the reaction Ru(CH3C(O)CHC(CH2)O)(acac)(CO)2* → Ru(acac)(CO)2* + CH3C(O)CHC(CH2)O* on Ru(10-11) (acac: acetylacetonate) was studied in optB88-vdW//rev-vdW-DF2 (remark: the same calculation in rev-vdW-DF2 missed its lab check; close to its periodic image, so may depend on the cell's size), where its E_a from the adsorbed reactant equals 0.54 eV.
the dissociation of adsorbed CH3CH(CH3)CH3 into adsorbed CH3CH(CH2)CH3 and H on the Al/Rh-terminated RhAl(110) surface was studied in r²SCAN+rVV10//rev-vdW-DF2 (remark: the same calculation in rev-vdW-DF2 missed its lab check), where its E_a from the adsorbed reactant equals 0.92 eV and its transition-state energy referenced to the vapor-phase reactant equals 0.34 eV.
the reaction SiN(CH3)2* → N(CH3)2* + Si* on Mo(110) was studied in r²SCAN+rVV10//rev-vdW-DF2 (remark: the same calculation in rev-vdW-DF2 missed its lab check), where its E_a from the adsorbed reactant equals 0.65 eV.
Within rev-vdW-DF2, Mo(NH2)Cl2* → Mo(NH)Cl2* + H* on the Mo/N-terminated β-Mo2N(001) surface (remark: this method missed its lab check) is found to have an E_a from the adsorbed reactant of 1.55 eV.
Within optB88-vdW//rev-vdW-DF2, CH2OH* → CHOH* + H* on Rh(111) (remark: the same calculation in rev-vdW-DF2 missed its lab check) is found to have an E_a from the adsorbed reactant of 0.48 eV.
the dissociation of adsorbed SiH3Cl into adsorbed SiH3 and Cl on the Co/Si-terminated CoSi(100) surface was studied in rev-vdW-DF2 (remark: this method missed its lab check; it probably has a faster way to split), where its E_a from the adsorbed reactant equals 0.40 eV and its transition-state energy referenced to the vapor-phase reactant equals -1.17 eV.
the reaction SiH2Cl2* → SiH2Cl* + Cl* on Si-terminated C54-TiSi2(111) precovered with 10.3 Cl per nm² (surface cell area 1.36 nm²) was studied in optB88-vdW//rev-vdW-DF2 (remark: the same calculation in rev-vdW-DF2 missed its lab check on clean surfaces' barriers; the surface itself rearranges; the layer rearranges into a lower form than its reference; an adsorbed state may be short-lived; the layer has a lower arrangement that the search missed; counts from the reactant's rearranged layer; may include a further rebuilding of the surface; only an estimate, as no saddle converged), where its E_a from the adsorbed reactant equals 3.37 eV and its reverse E_a relative to isolated adsorbed products equals 3.14 eV.
Within r²SCAN+rVV10//rev-vdW-DF2, the dissociation of adsorbed NH3 into adsorbed NH2 and H on the N/Ti-terminated TiN(100) surface (remark: the same calculation in rev-vdW-DF2 missed its lab check) is found to have an E_a from the adsorbed reactant of 1.03 eV and a transition-state energy referenced to the vapor-phase reactant of 0.09 eV.
Within rev-vdW-DF2, WOBr2* → WBr2* + O* on W(110) (remark: this method missed its lab check) is found to have an E_a from the adsorbed reactant of 0.32 eV.
Within rev-vdW-DF2, the reaction Ni(CH2CHCH2)(Cp)* → Ni(CH2CHCH2)* + (Cp)* on Ni/Si-terminated NiSi(010) (axes b < a < c) (remark: this method missed its lab check; the path may rise further; only an estimate, as no saddle converged) is found to have an E_a from the adsorbed reactant of 0.09 eV and a transition-state energy referenced to the vapor-phase reactant of -2.05 eV.
CHNCH* → CHNC* + H* on Ir(111) was studied in optB88-vdW//rev-vdW-DF2 (remark: the same calculation in rev-vdW-DF2 missed its lab check), where its E_a from the adsorbed reactant equals 0.73 eV.
Within RPBE//rev-vdW-DF2, the reaction AlCpI* → Al(Cp)* + I* on Al-terminated Al3Ti(110) (remark: only an estimate, as no saddle converged) is found to have an E_a from the adsorbed reactant of 0.38 eV.
Within r²SCAN+rVV10//rev-vdW-DF2, the reaction SiBr2Cl2* → SiBr2Cl* + Cl* on Si-terminated TiSi(210) (axes b < c < a) (remark: the same calculation in rev-vdW-DF2 missed its lab check; only an estimate, as no saddle converged) is found to have an E_a from the adsorbed reactant of 0.40 eV and a transition-state energy referenced to the vapor-phase reactant of -0.32 eV.
H2* → 2 H* on Co/Si-terminated CoSi2(110) was studied in rev-vdW-DF2 (remark: this method missed its lab check), where its E_a from the adsorbed reactant equals 0.21 eV and its transition-state energy referenced to the vapor-phase reactant equals -0.18 eV.
CCHCHO* → CCHCO* + H* on Co(0001) was studied in rev-vdW-DF2 (remark: this method missed its lab check), where its E_a from the adsorbed reactant equals 0.48 eV.
the splitting of adsorbed SiBrCl into adsorbed SiBr and one chlorine adatom on the silicon-terminated (10-11) plane of hexagonal MoSi2 was studied in r²SCAN+rVV10//rev-vdW-DF2 (remark: the same calculation in rev-vdW-DF2 missed its lab check), where its E_a from the adsorbed reactant equals 0.30 eV.
the reaction CH2C* → CH2* + C* on Al-terminated Al3Ta(110) was studied in rev-vdW-DF2 (remark: this method missed its lab check), where its E_a from the adsorbed reactant equals 1.84 eV.
Within r²SCAN+rVV10//rev-vdW-DF2, the reaction Al(iPr-amd)Cl2* → Al(iPr-amd)Cl* + Cl* on Al/Ni-terminated NiAl(110) (iPr-amd: N,N'-diisopropylacetamidinate) (remark: the same calculation in rev-vdW-DF2 missed its lab check) is found to have an E_a from the adsorbed reactant of 0.08 eV and a transition-state energy referenced to the vapor-phase reactant of -1.16 eV.
the reaction Mo((CH3)3CN)2(N(CH3)2)2* → Mo((CH3)3CN)2(N(CH3)2)* + N(CH3)2* on Si-terminated Mo3Si(110) was studied in RPBE//rev-vdW-DF2 (remark: the barrier may be far too high, as the path may not begin at the reactant's lowest pose; the reactant is unbound in this method, so this means little), where its E_a from the adsorbed reactant equals 0.62 eV.
the reaction Al(acac)Cl2* → AlCl2* + acac* on Al/Co-terminated CoAl(110) (acac: acetylacetonate) was studied in optB88-vdW//rev-vdW-DF2 (remark: the same calculation in rev-vdW-DF2 missed its lab check), where its E_a from the adsorbed reactant equals 0.86 eV and its transition-state energy referenced to the vapor-phase reactant equals -1.14 eV.
the reaction Cu(dmap)2* → Cu(CH3N(CH3)CH2CH(CH2)O)(dmap)* + H* on Al-terminated θ-CuAl2(001) (dmap: 1-dimethylamino-2-propoxide) was studied in RPBE//rev-vdW-DF2, where its E_a from the adsorbed reactant equals 1.83 eV and its transition-state energy referenced to the vapor-phase reactant equals -0.86 eV.